DFT results

Zr2S3 in C2/m, (010) slab, 21.4 Å film by r2SCAN meta-GGA → surface formation energy 0.74 J/m²
Sr3Zn3Cd2InGa6 in C2 by DFT (PBEsol) → average volume per atom 21.2 Å³ per atom